DFT results

compound  space group  functional  result
Tm4Rh3IrH6  #229  DFT (r2SCAN)  ΔE_f -0.73 eV atom⁻¹
GdNiSb  P63/mmc  DFT (PBE)  ΔE_f -0.83 eV atom⁻¹
SrPbGeO4  #19  DFT (r2SCAN)  calculated minimum direct energy gap 4.10 eV
K3Cl7  C2/m  hybrid DFT (HSE06)  calculated minimum direct energy gap 3.55 eV